MgPb5Se6 (space group R32) by MGGAC -> onset of strong absorption (10 per μm) 2.460 eV, reflectance at 589 nm 30.37 %, refractive index at 589 nm 3.438, extinction coefficient at 589 nm 0.235, refractive index at 193 nm 1.058, extinction coefficient at 193 nm 1.687
CsYbF3 (space group Pm-3m) by HSE06 hybrid DFT -> onset of strong absorption (10 per μm) 10.31 eV, reflectance at 589 nm 4.317 %, refractive index at 589 nm 1.524, extinction coefficient at 589 nm 0.000, refractive index at 193 nm 1.610, extinction coefficient at 193 nm 0.000
Zr$_{2}$N$_{2}$Te (space group Immm), biaxial ε$_{∥}$ = +2%, (001) plane by AM05 -> onset of strong absorption (10 per μm) 2.208 eV, reflectance at 589 nm 37.67 %, refractive index at 589 nm 4.141, extinction coefficient at 589 nm 0.379, refractive index at 193 nm 2.027, extinction coefficient at 193 nm 1.733
HfSn$_{4}$S$_{4}$Se$_{6}$ (space group P3m1), biaxial ε$_{∥}$ = +2%, (0001) plane by optPBE-vdW -> onset of strong absorption (10 per μm) 1.583 eV, reflectance at 589 nm 35.10 %, refractive index at 589 nm 3.621, extinction coefficient at 589 nm 0.982, refractive index at 193 nm 1.260, extinction coefficient at 193 nm 2.296